With DFT-r2SCAN, we obtain for C1 Dy3 Sn1 (space group Pm-3m) a highest phonon energy of 65 meV.
With DFT-r2SCAN, we obtain for LaRh3Si2 (space group Imma) a highest phonon energy of 55 meV.